Within HSE, V_Na in heidornite (Na2Ca3B5O8(SO4)2(OH)2Cl) (remark: further charges may be stable) is found to have a trap level Et − Ev (0/−) of 0.81 eV and a trap depth Ec − Et (0/−) of 6.70 eV.
Li_Ca in orthorhombic SrCa2Te3 (Immm) was studied in HSE (remark: further charges may be stable), where its trap level Et − Ev (0/−) equals 0.05 eV and its trap depth Ec − Et (0/−) equals 2.28 eV.
Within r2SCAN+rVV10 with HSE06 band edges, H_i in tetragonal AgCd2GaSe4 (I-42m) (remark: further charges may be stable) is found to have a trap level Et − Ev (+/−) of 1.35 eV and a trap depth Ec − Et (+/−) of 0.09 eV.
Within HSE, F_O in monoclinic WO(P2O7) (C2/m) (crystallographic site 4i, (x, y, z) = (0.01, 0, 0.76)) (remark: further charges may be stable) is found to have a trap level Et − Ev (+/0) of 2.68 eV and a trap depth Ec − Et (+/0) of 0.91 eV.
La on Ba's site in BaSnF6 (R-3) was studied in HSE, where its trap level Et − Ev (+/−) equals 6.37 eV and its trap depth Ec − Et (+/−) equals 1.48 eV.
Within HSE, F_Se in rhombohedral ordered MgSe0.5S0.5 (R-3m) is found to have a trap level Et − Ev (+/0) of 2.88 eV and a trap depth Ec − Et (+/0) of 0.02 eV.
Within r2SCAN+rVV10 with HSE06 band edges, Nd_Zn in trigonal ordered Mg0.5Zn0.5Se (P3m1) (remark: 4f levels left out) is found to have a trap level Et − Ev (+/0) of 2.74 eV and a trap depth Ec − Et (+/0) of 0.03 eV.
V_O in trigonal Ba3CdTa2O9 (P-3m1) (crystallographic site 6i, (x, y, z) = (0.18, 0.82, 0.69)) was studied in HSE (remark: further charges may be stable), where its trap level Et − Ev (2+/0) equals 3.41 eV and its trap depth Ec − Et (2+/0) equals 1.69 eV.
V_Se in tetragonal AgCu2NbSe4 (P-42m) was studied in DD-RSH-CAM, where its trap level Et − Ev (+/0) equals 0.44 eV, its trap depth Ec − Et (+/0) equals 2.03 eV, its trap level Et − Ev (0/−) equals 2.24 eV and its trap depth Ec − Et (0/−) equals 0.23 eV.
C on As's site in LaYZn2As2O2 (P4mm) (site 1b at 0.5 0.5 0.8) was studied in r2SCAN with HSE06 band edges, where its trap level Et − Ev (0/−) equals 0.01 eV and its trap depth Ec − Et (0/−) equals 1.56 eV.
Hf on La's site next to interstitial H in hexagonal La2O3 (P-3m1) was studied in PBE0 (remark: a level of Hf_La–H_i(-1) may be missing), where its trap level Et − Ev (0/−) equals 5.44 eV.
Within DD-RSH-CAM, Nb_Ti in tetragonal Mg2TiO4 is found to have a trap level Et − Ev (+/0) of 5.23 eV and a trap depth Ec − Et (+/0) of 1.88 eV.
Within DD-RSH-CAM, Be_Y in cubic Y2O3 (Ia-3) (site 8a: 0 0 0) is found to have a trap level Et − Ev (3+/2+) of 1.96 eV, a trap depth Ec − Et (3+/2+) of 5.09 eV, a trap level Et − Ev (0/−) of 2.57 eV and a trap depth Ec − Et (0/−) of 4.49 eV.
V_P in rhombohedral HgGa4P4Se (R3m) (site 3a: 0 0 0.05) was studied in r2SCAN with HSE06 band edges (remark: further charges may be stable), where its trap level Et − Ev (2−/3−) equals 1.50 eV and its trap depth Ec − Et (2−/3−) equals 0.13 eV.
La on Al's site next to La on Al's site in α-Al2O3 (R-3c) was studied in HSE, where its trap level Et − Ev (2+/+) equals 0.53 eV, its trap depth Ec − Et (2+/+) equals 7.58 eV, its trap level Et − Ev (+/0) equals 1.07 eV, its trap depth Ec − Et (+/0) equals 7.04 eV, its trap level Et − Ev (0/−) equals 8.04 eV and its trap depth Ec − Et (0/−) equals 0.07 eV.
C on O's site in Ba3As2P4O16 (C2/c) (site 8f at 0.16 0.43 0.34) was studied in HSE, where its trap level Et − Ev (2+/+) equals 1.63 eV, its trap depth Ec − Et (2+/+) equals 4.54 eV, its trap level Et − Ev (+/0) equals 2.56 eV, its trap depth Ec − Et (+/0) equals 3.61 eV, its trap level Et − Ev (0/−) equals 3.58 eV and its trap depth Ec − Et (0/−) equals 2.58 eV.
V_S in orthorhombic LaOS (Cmce) was studied in r2SCAN with HSE06 band edges, where its trap level Et − Ev (0/−) equals 1.65 eV and its trap depth Ec − Et (0/−) equals 0.85 eV.
Within r2SCAN+rVV10 with HSE06 band edges, K_Ba in orthorhombic BaCaMgSbP (Cmc21) is found to have a trap level Et − Ev (0/−) of 0.04 eV and a trap depth Ec − Et (0/−) of 1.26 eV.
N_Te in trigonal ordered Mg0.5Cd0.5Te (P3m1) (on the 1b lattice site, (x, y, z) = (1/3, 2/3, 0.12)) was studied in r2SCAN+rVV10 with HSE06 band edges, where its trap level Et − Ev (0/−) equals 0.15 eV and its trap depth Ec − Et (0/−) equals 2.07 eV.
Within HSE, Sr_Ag in tetragonal AgCuIn2S4 (I-42m) is found to have a trap level Et − Ev (+/0) of 1.07 eV and a trap depth Ec − Et (+/0) of 0.01 eV.
Within DD-RSH-CAM, V_O in tetragonal SrLaGaO4 (I4mm) (4b position, fractional coordinates 0, 0.5, 0.15) (remark: further charges may be stable) is found to have a trap level Et − Ev (2+/+) of 4.00 eV, a trap depth Ec − Et (2+/+) of 1.92 eV, a trap level Et − Ev (+/0) of 4.18 eV and a trap depth Ec − Et (+/0) of 1.74 eV.
Within HSE, V_O in monoclinic Pr2(HPO3)3·H2O (P21/c) (reduced coordinates (0.34, 0.12, 0.8), position 4e) (remark: 4f levels left out) is found to have a trap level Et − Ev (2+/0) of 2.94 eV and a trap depth Ec − Et (2+/0) of 4.48 eV.
V_Ga in rhombohedral ZnInGaO4 (R3m) was studied in HSE (remark: further charges may be stable), where its trap level Et − Ev (2−/3−) equals 1.94 eV and its trap depth Ec − Et (2−/3−) equals 1.09 eV.
Al_i in calcium ferrite-type MgAl2O4 was studied in HSE (remark: further charges may be stable), where its trap level Et − Ev (3+/2+) equals 4.71 eV, its trap depth Ec − Et (3+/2+) equals 2.42 eV, its trap level Et − Ev (2+/+) equals 5.63 eV, its trap depth Ec − Et (2+/+) equals 1.50 eV, its trap level Et − Ev (+/0) equals 7.11 eV and its trap depth Ec − Et (+/0) equals 0.03 eV.